crystal, case, method, remark, VBM depth below vacuum [eV]
ReS4Ta, nanosheet, PBEsol, -, 5.74
SSeSn, nanosheet, HSE06, -, 6.62
SSb2Te2, nanosheet, r2SCAN+D3(BJ), doubtful, 4.93
GaS, nanosheet, PBE, -, 6.27
GaN, nanosheet, PBE, -, 5.29
Ga4SSe2Te, nanosheet, r2SCAN, doubtful, 5.77
ZrSnS4, sheet, r2SCAN, -, 6.85
GeSSe, "sheet, on the lattice of PtSSe", PBE, doubtful, 6.64
PbBi2Se4, sheet, HSE06+D3(BJ), -, 6.20
ClINi, "nanosheet, +0.5% biaxial strain in its plane", LDA+U, doubtful, 6.28
CuTe2Cl, sheet, PBE+D3(BJ), -, 4.99
MgO3Sn2, "nanosheet, +1% uniaxial strain along a shortest lattice vector", HSE06@PBE, -, 5.55